Simulation summary

- Rb2P2MnS6(010) surface (P21/c, No. 14), 6.1 Å thick film: HSE06 hybrid DFT computed band gap 3.31 eV